First-principles data

When YRhPtPd (space group Pmmm) is calculated with MACE-MPA-0 (machine-learned potential), the B_0 is 138 GPa.
We ran PBEsol on Fe2RuGa3 (space group P4/mmm) and found that its B_0 is 194 GPa.